First-principles data

Crystal & Case & Method & Remark & ¹⁷O quadrupolar coupling constant C_Q [MHz] \\
\hline
a-InGaZnO$_4$ (low density, 5.53 g/cc) & O atom (bonded to 2 In and 1 Ga at 1.85 to 2.19 Å), non-defective cell, melt-quench realization 6 & r²SCAN with semicore states & such values missed their lab check; a learned potential made the glass & 4.20 \\